{"compound": "Ag2CdSiO4", "space_group": "#7", "method": "DFT-r2SCAN", "E_form [eV atom⁻¹]": -1.49}
{"compound": "BaAuGa", "space_group": "#198", "system": "(210) face", "method": "r2SCAN+rVV10", "work function φ [eV]": 3.19}
{"compound": "MgMnTe2", "space_group": "#115", "system": "point defect v_Mn^{0}", "method": "r2SCAN+rVV10", "change in net magnetic moment per vacancy [Bohr magnetons]": 3}
{"compound": "MgIrIn", "space_group": "#47", "system": "(111) face", "method": "DFT-r2SCAN", "surface formation energy [J m-2]": 1.22}
{"compound": "Y2Ga7", "space_group": "#164", "method": "DFT-r2SCAN", "ρ [g/cm³]": 6.51, "energy above the lowest-energy combination of other phases [meV atom⁻¹]": 32, "cohesive energy per atom [eV atom⁻¹]": 3.62, "total density of states (TDOS) at E_F [per eV per atom]": 0.29}
{"compound": "Ti5Si3", "space_group": "#193", "system": "(11-22) face", "method": "DFT-r2SCAN", "work function φ [eV]": 3.91, "experimental value": "Ti5Si3 (P63/mcm): work function 3.71 eV"}
{"compound": "sillenite Bi12GeO20", "method": "DFT-HSE06", "total magnetic moment per atom [Bohr magnetons per atom]": 0.00}
{"compound": "Y4SiC2", "space_group": "#63", "method": "r2SCAN+rVV10", "bulk elastic modulus [GPa]": 95}
{"compound": "protoenstatite (MgSiO3)", "system": "point defect Mg_i", "method": "the study of a defect (r2SCAN, against HSE06's band edges)", "formation energy of the defect with the Fermi level at mid-gap, under growth conditions that favour it [eV]": 1.47, "energy to form the interstitial from its elemental reservoir at a mid-gap Fermi level [eV]": -0.23}
{"compound": "L10 MnAl", "system": "double counting: fixed, kelvin: 600", "method": "r2SCAN+DMFT at 600 K with a fixed double counting", "share of the density of states projected onto magnetic ions at the poorer gap edge in dynamical mean-field theory (0 if there is no gap or a wide band sets it) [%]": 0.00}
{"compound": "NiZnAl4", "space_group": "#140", "method": "DFT-r2SCAN", "ρ [g/cm³]": 4.28, "energy above the lowest-energy combination of other phases [meV atom⁻¹]": 29, "cohesive energy per atom [eV atom⁻¹]": 3.66, "total density of states (TDOS) at E_F [per eV per atom]": 0.30}
{"compound": "MgB2O4", "space_group": "#15", "method": "DFT-HSE06", "mean atomic volume [Å³/atom]": 7.8}
{"compound": "NiCo3O8", "space_group": "#166", "method": "r2SCAN+U+rVV10", "mean atomic volume [Å³/atom]": 9.9}
{"compound": "Sr16V7WO32", "space_group": "#123", "method": "r2SCAN+U", "ρ [g/cm³]": 5.40, "energy above the lowest-energy combination of other phases [meV atom⁻¹]": -7}
{"compound": "Sr2SnO4", "space_group": "#64", "system": "point defect F_i", "method": "r2SCAN, against HSE06's band edges", "acceptor ionisation energy (E_A − E_V) [eV]": 1.64, "min(E_T − E_V, E_C − E_T) for the deepest defect level [eV]": 1.64}
{"compound": "Ta4FeGa", "space_group": "P4/mcc", "method": "DFT-r2SCAN", "E_form [eV atom⁻¹]": -0.16}
{"compound": "CdZn2Te3", "space_group": "#9", "method": "r2SCAN+rVV10", "calculated VBM–CBM gap [eV]": 1.54}
{"compound": "Mg2CdTe3", "space_group": "#9", "method": "r2SCAN+rVV10", "total magnetic moment per atom [Bohr magnetons per atom]": 0.00}
{"compound": "La3ZnAlS7", "space_group": "P63", "method": "a calculation of effective masses (r2SCAN on HSE06's structure, without spin-orbit coupling)", "absolute CBM offset between spin channels [eV]": 0.00, "energy of the next band above the CBM at the same k-point, relative to the CBM [eV]": 0.26, "minimum energy spacing between the highest and second-highest valence bands near the band edge [eV]": 0.00, "m_h* along the lightest direction [m_e]": 1.18, "largest principal effective mass of holes [m_e]": 1.80, "magnitude of the exchange splitting of the valence band edge [eV]": 0.00}
{"compound": "SrV2O5", "space_group": "#59", "system": "point defect Va_V^{0}", "method": "r2SCAN+U", "change in net magnetic moment per vacancy [Bohr magnetons]": 1}
{"compound": "Cu4TiTe4", "space_group": "#121", "method": "DFT-r2SCAN", "ρ [g/cm³]": 6.32, "energy above the lowest-energy combination of other phases [meV atom⁻¹]": -2, "cohesive energy per atom [eV atom⁻¹]": 3.61}
{"compound": "BiSb2Te4", "space_group": "#166", "method": "r2SCAN+D4", "E_form [eV atom⁻¹]": -0.09}
{"compound": "Tl2ThTe3", "space_group": "#11", "method": "r2SCAN+rVV10", "E_form [eV atom⁻¹]": -0.91}
{"compound": "Hf3FeN", "space_group": "#63", "method": "DFT-r2SCAN", "mean atomic volume [Å³/atom]": 15.6}